Calculated properties

WC run on Ni5 Si1 (Pmmn, no. 59), (001) surface plane, t_film = 9.8 Å (remark: doubtful: it includes the strain energy of another functional's geometry) finished: specific surface energy = 2.92 J/m²
GGA-PBEsol run on Co2 Ge1 Pt2 Si1 (P4mm, no. 99), nickel substituting for cobalt, 6.25% Ni-doped finished: density of states within about 0.4 eV of the Fermi energy = 0.878 states/eV per atom, near-EF spin polarization = -10.36 %, cell spin magnetic moment = 1.978 μ_B, largest atomic spin magnetic moment = 0.192 μ_B
r²SCAN run on Se4 W1 Zn1 (Pnc2, no. 30) finished: reflectance R at λ = 589 nm = 52.78 %, RI at 589 nm = 2.416, k at 589 nm = 2.966, RI at 193 nm = 1.874, k at 193 nm = 1.526
MACE-MPA-0+D3(BJ) (machine-learned potential) run on InGa4P5 (R3m) (remark: without LO-TO splitting) finished: top zone-centre optical mode = 376 cm^-1
r²SCAN run on Nb2 Ni1 Pt1 (P4/mmm, no. 123), zinc substituting for nickel, 1 of 8 replaced finished: density of states within about 0.4 eV of the Fermi energy = 0.669 states/eV per atom
GGA-PBEsol run on Co2 Y1 Zr1 (P4/mmm, no. 123) finished: density of states within about 0.4 eV of the Fermi energy = 0.835 states/eV per atom, near-EF spin polarization = -4.21 %, largest atomic spin magnetic moment = 0.512 μ_B
HSE run on Ca2 Co3 O8 (C2/m, no. 12) finished: density of states within about 0.4 eV of the Fermi energy = 0.013 states/eV per atom, largest atomic spin magnetic moment = 0.916 μ_B
r2SCAN-L run on N1 Zn1 Zr2 (R-3m, no. 166), tin substituting for zirconium, 1 of 14 replaced (remark: doubtful: it includes the strain energy of another functional's geometry) finished: substitutional energy = 1.82 eV
TM run on Al4 Au1 Pd1 (P4/mmm, no. 123), (101) surface plane, t_film = 6.9 Å finished: calculated energy gap = 0.00 eV
AM05 run on Cd2 Cs1 Na2 O4 Rb1 (C2, no. 5) finished: mean atomic volume = 18.8 A^3/atom
DFT-LDA run on As1 Sc4 Te4 (C2/m, no. 12), neutral missing tellurium atom (4-fold site), 27 atoms per supercell finished: density of states within about 0.4 eV of the Fermi energy = 0.498 states/eV per atom
HSE run on Mo1 Nb2 S8 Zr1 (P3m1, no. 156), neutral missing sulfur atom (site 6 of 8), 36-atom simulation cell, with respect to the elemental phases (remark: doubtful: it includes the strain energy of another functional's geometry) finished: energy of formation = 2.82 eV
HSE run on Al6 Co2 Ni3 Pt1 (P2/m, no. 10), (100) surface plane, t_film = 18.3 Å finished: calculated energy gap = 0.00 eV
r²SCAN run on Mg2HgZnTe4 (P-4m2), Li substituting for Hg, 1 in 4 (remark: doubtful) finished: cell spin magnetic moment = 0.232 μ_B, largest atomic spin magnetic moment = 0.034 μ_B
HSE run on O7 V2 Y2 (Fd-3m, no. 227), germanium substituting for vanadium, 1 of 8 replaced (remark: doubtful: it includes the strain energy of another functional's geometry) finished: substitutional energy = 2.52 eV
MACE-MPA-0 (machine-learned potential) run on Al3 Ga4 Sr2 Zn1 (P-4m2, no. 115), neutral missing aluminum atom (5-fold site), 30-atom simulation cell, with respect to the elemental phases finished: energy of formation = 0.64 eV
N12 run on Al2 Ba1 Te4 (P4/nbm, no. 125), (101) surface plane, t_film = 7.8 Å finished: VBM depth below vacuum = 4.95 eV
N12 run on Ru2 V1 Zn1 (Fm-3m, no. 225) finished: density of states within about 0.4 eV of the Fermi energy = 0.846 states/eV per atom
r2SCAN+SOC run on Ba1 In1 Sn1 Zn2 (P4/nmm, no. 129), (100) surface plane, t_film = 9.3 Å finished: specific surface energy = 0.73 J/m²
r²SCAN run on B2 Nb3 (P4/mbm, no. 127), germanium substituting for niobium (6-fold site), 1 of 18 replaced finished: lattice parameter a = 6.201 Å, lattice constant c = 3.304 Å, ⟨dNN⟩ (dopant site, 6-fold coordination) = 2.499 Å, volumetric strain based on volume per atom = 0.053 %
r2SCAN+SOC run on Ag1 Al2 Zr2 (P4/mbm, no. 127), (100) surface plane, t_film = 6.6 Å finished: electron work function = 3.76 eV
HSE run on Au1 Ge2 Zr1 (C2/m, no. 12), neutral gold antisite on the germanium site (next to 4 Au and 4 Zr), 32 atoms per supercell finished: density of states within about 0.4 eV of the Fermi energy = 0.343 states/eV per atom
r²SCAN run on In4 Mg1 Ni2 (R-3m, no. 166), (10-11) surface plane, t_film = 11.1 Å finished: specific surface energy = 0.90 J/m²
BEEF-vdW run on Hf2 Mo1 Zn2 (Cmmm, no. 65), (100) surface plane, t_film = 5.4 Å finished: density of states within about 0.2 eV of the Fermi energy = 1.023 states/eV per atom